SevenNet-0 (machine-learned potential) run on CdNaPS4 (I-4) finished: min. optical phonon freq. at Γ (imag. as negative) = 22.14 cm-1